First-principles data

adsorbed F atom on an isolated MoS2 monolayer (2H polytype) with both in-plane lattice constants expanded by 4%
functional: HSE06
remark: depends on the cell's size; not checked against measurements
binding energy of the free neutral atom to the sheet (positive if bound): 1.18 eV